First-principles data

| crystal | system | theory | remark | binding energy of occupied level 7, counted from the highest, with levels of like energy grouped [eV] | binding energy of occupied level 8, counted from the highest, with levels of like energy grouped [eV] | binding energy of occupied level 9, counted from the highest, with levels of like energy grouped [eV] | binding energy of occupied level 10, counted from the highest, with levels of like energy grouped [eV] | binding energy of occupied level 11, counted from the highest, with levels of like energy grouped [eV] | binding energy of occupied level 12, counted from the highest, with levels of like energy grouped [eV] |
|---|---|---|---|---|---|---|---|---|---|
| gaseous SiH(NEt2)2 | name: bis(diethylamido)hydridosilicon | G0W0@ωB97X-D3(BJ)//ωB97X-D3(BJ) | not checked against measurements | 12.3 | 12.5 | 12.7 | 13.0 | 13.3 | 13.9 |